First-principles data

GeSn$_{2}$SiO$_{8}$ [No. 143] by LAK (remark: doubtful: it includes the strain energy of another functional's geometry) => mixing energy relative to GeSi$_{3}$O$_{8}$ and GeSn$_{3}$O$_{8}$ in the P3 structure -1.482 meV per atom